Fe6GeSi (#123) | DFT-LDA | total magnetic moment per atom 1.49 μB per atom
InGaN2 (R-3m) | MACE-MPA-0 (machine-learned potential) | arithmetic mean of the Voigt and Reuss shear moduli 91.59 GPa | Hill-averaged Young's modulus 235.8 GPa | second-order elastic constant C11 315.8 GPa | second-order elastic constant C12 136.7 GPa | second-order elastic constant C13 96.97 GPa | second-order elastic constant C33 368.6 GPa
MoSeTe (P-6m2) | PBE+D3(BJ) | volume per atom 21.8 Å3/atom
MnFe2 (#164) | DFT-LDA | volume per atom 9.8 Å3/atom
Cs6CoZnCl10 (#121), -1.6% strain applied along the [110] axis | revPBE | maximum local spin moment 2.432 μB
In2Si2O7 (#12), -1.2% strain applied along the [100] axis | GGA-PBEsol (remark: doubtful) | harmonic average of the effective mass of holes over crystal directions 2.023 m_0
Ni2GeSi (#26), (100)-plane biaxial strain: -1.5% | GGA-PBE | a-axis lattice constant 3.508 Å | unit-cell edge length b 5.649 Å | cell length c 5.176 Å | density ρ 7.061 g/cm3 | mean NN distance 2.311 Å | smallest first-neighbour distance of silicon 2.283 Å
HfSiO4 (#164) | GGA-PBE | electron effective mass m* 0.79 m_0
thiospinel CuTi2S4 (Fd-3m), +2% biaxial strain in the (001) plane | GGA-PBE (remark: doubtful) | DOS within ~0.4 eV of EF 0.489 states/eV per atom
TiSiP2O (#9) | GGA-PBE (remark: doubtful: the gap is so narrow that the bands may be inverted) | harmonic average of the effective mass of holes over crystal directions 0.248 m_0
LiNbO3 (C2/m), +1% uniaxial strain along [010] | DFT-LDA | strain energy Es 0.432 meV per atom | uniaxial stress (tension positive) 1.560 GPa
NaBiS2 (#166) | MACE-MPA-0 (machine-learned potential) | heat of formation -0.77 eV/atom
yavapaiite-type BaGeP2O8 (C2/m) | HSEsol | calculated band gap Eg 6.36 eV
TiTaSiGe (#47) | PET-OMAD-S (machine-learned potential) (remark: without LO-TO splitting) | maximum zone-center phonon frequency (no LO-TO splitting) 376 cm-1
CsCl-type LaHg | r²SCAN | DOS within ~0.2 eV of EF 1.351 states/eV per atom | mean magnitude of the group velocity on the Fermi surface 3.241 10⁵ m/s | arithmetic mean of the Voigt and Reuss shear moduli 15.44 GPa | Hill-averaged Young's modulus 42.36 GPa | second-order elastic constant C11 65.40 GPa | second-order elastic constant C12 49.90 GPa
Co2Au2In3Al3 (#6) | GGA-PBE | volume per atom 18.0 Å3/atom